DFT results

Calculations on an O vacancy with added 2 H near the interface of amorphous SiO2 on amorphous InGaZnO4 (model 2) (2.3 Å into the amorphous InGaZnO4 from interface 1) with DFT-r2SCAN (remark: one site in one model; one charge is only metastable; the glass itself may hold the carrier; the passivant doesn't stay bonded at the defect; the defect moves or rebonds away from this site; an unsure charge correction; its depth differs with its charge; the same calculation in HSE06 missed its lab check) yield a (+4/+2) charge transition level above the VBM of amorphous InGaZnO4 of 2.44 eV and a (+4/0) charge transition level above the VBM of amorphous InGaZnO4 of 2.16 eV.